Computed values

[r2SCAN with HSE06 band edges] Cd2GeSiP4 (space group I-4), Cr on Ge's site: zero-phonon line for hole capture in charge state -1 = 1.18 eV, relaxation energy E_rel (hole capture, initial charge -1) = 0.19 eV, average phonon energy for hole capture in charge state -1 = 31 meV, Huang–Rhys factor (lower bound) for hole capture in the -1 charge state = 6.2, classical barrier height E_b for nonradiative h⁺ capture at q = -1 = 1.28 eV, vertical emission energy for radiative hole capture by the -1 state = 0.99 eV
[r2SCAN with HSE06 band edges] MgCdSi2As4 (space group I-4), Si on Mg's site: (+2/+1) double donor level above the valence band = 0.93 eV, (+2/+1) double donor level below the conduction band = 0.96 eV, (+1/0) donor level above the valence band = 1.20 eV, (+1/0) donor level below the conduction band = 0.69 eV
[DFT (r2SCAN)] Nb4WMo3 (space group P4/mmm), (110) surface, ending in Nb4WMo3 over Nb4WMo3: shift of the outer Nb atoms toward the vacuum, relative to the slab midplane = -0.04 Å, shift of the outer W atoms toward the vacuum, relative to the slab midplane = -0.10 Å, shift of the outer Mo atoms toward the vacuum, relative to the slab midplane = -0.06 Å
[DFT (r2SCAN)] fluorite-type PbF2, (111) facet, outermost layer F, subsurface Pb, from the bulk band edges: IP = 7.0 eV